DFT results

hafnium(IV) oxide (HfO2) in #29, substitutional Zr on the Hf site, charge -1, spin 1/2, about C1 symmetry, nucleus: Hf with 7 O at 2.07 to 2.34 Å, 3.27 Å from the atom with the most spin by HSE06 (remark: hardly checked against measurements for such a metal; the electron may be partly the host's own; the isotropic part lacks core polarization) => principal component of A(¹⁷⁷Hf) with the smallest absolute value -10.9 MHz, hafnium-177 hyperfine interaction tensor eigenvalue with the middle absolute value -17.1 MHz, principal component of A(¹⁷⁷Hf) with the largest absolute value -19.7 MHz